| Compound | Space group | Case | Functional | Perpendicular strain ε⊥ along the (0001) normal [%] |
|---|---|---|---|---|
| ordered W0.5Mo0.5N | P-3m1, trigonal | +1% biaxial strain in the (0001) plane | DFT (PBEsol) | -0.645 |
| MgCdGeSiO6 | R3 | +1.5% biaxial strain in the (0001) plane | DFT (r2SCAN) | -0.957 |
| RuNi2AgAl4 | R-3m | +3.6% biaxial strain in the (0001) plane | DFT (PBE) | -2.251 |
| Mn3Ni3SbP2 | P-6, hexagonal | +2.4% biaxial strain in the (0001) plane | DFT (PBE) | -3.303 |
| ordered Mg0.5Zn0.5Te | P3m1, trigonal | -1% biaxial strain in the (0001) plane | DFT (PBE) | 0.641 |
| 2H delafossite AgAlO2 | - | +1.5% biaxial strain in the (0001) plane | DFT (PBEsol) | -0.445 |
| MgCo6Si4Ge2 | P3m1, trigonal | -2% biaxial strain in the (0001) plane | DFT (PBEsol) | 0.898 |
| MnNiP | P-62m, hexagonal | -3.6% biaxial strain in the (0001) plane | DFT (LDA) | 3.102 |
| GaAlO3 | R3c | -1% biaxial strain in the (0001) plane | DFT (LDA) | 0.665 |
| trigonal Se | P3221 | +2.4% biaxial strain in the (0001) plane | PBE+D3(BJ) | -1.239 |
| Rh3Pb2S2 | R-3m, rhombohedral | -1% biaxial strain in the (0001) plane | DFT (PBEsol) | 0.794 |
| Ge2SbGaTe5 | P3m1, trigonal | -3% biaxial strain in the (0001) plane | rev-vdW-DF2 | 3.171 |
| SnSi3O8 | P3 | -1.5% biaxial strain in the (0001) plane | DFT (PBEsol) | 0.445 |
| LaNdH6 | R-3m, rhombohedral | -0.75% biaxial strain in the (0001) plane | DFT (LDA) | 0.247 |
| 1T-HfSe2 | P-3m1 | -0.5% biaxial strain in the (0001) plane | PBE+D3(BJ) | 0.189 |
| PbSi3Ge4 | P3m1, trigonal | -3% biaxial strain in the (0001) plane | DFT (PBEsol) | 2.051 |